DFT results

Cu2MoBr6 (space group R-3, rhombohedral), cell parameters taken from Cu2MoCl6 | DFT-LDA | density of states within about 0.2 eV of the Fermi level: 0.411 states/eV per atom | spin polarisation near the Fermi level: 95.24 % | largest spin moment on one atom: 1.583 μB
Sc2Sn (space group P4/nmm, tetragonal) | GGA-PBEsol | density of states within about 0.2 eV of the Fermi level: 0.823 states/eV per atom
Cu3Sn (space group P63/mmc, hexagonal), +1.5% shear, axes [0001] and [11-20] | r²SCAN (remark: doubtful) | density of states within about 0.2 eV of the Fermi level: 0.279 states/eV per atom
Nb5W2 (space group R-3m, rhombohedral), cell parameters taken from V5W2 | GGA-PBEsol | density of states within about 0.2 eV of the Fermi level: 0.645 states/eV per atom | shear modulus (Hill average): 133.5 GPa | Young's modulus (Hill average): 365.2 GPa | elastic constant C11: 623.8 GPa | elastic constant C12: 377.1 GPa | elastic constant C13: 373.6 GPa
Rh6PtCu (space group C2/m, monoclinic) | r²SCAN | density of states within about 0.2 eV of the Fermi level: 1.199 states/eV per atom
Sr2In6Si (space group P-3m1, trigonal) | r²SCAN | density of states within about 0.2 eV of the Fermi level: 0.416 states/eV per atom | shear modulus (Hill average): 19.76 GPa | Young's modulus (Hill average): 51.36 GPa | elastic constant C11: 67.93 GPa | elastic constant C12: 29.14 GPa | elastic constant C13: 29.87 GPa
TaWS4 (space group P-6m2, hexagonal) | rSCAN | density of states within about 0.2 eV of the Fermi level: 0.399 states/eV per atom
VCu (space group P4/mmm, tetragonal) | LDA (VWN) | density of states within about 0.2 eV of the Fermi level: 1.228 states/eV per atom | mean Fermi velocity: 3.775 10⁵ m/s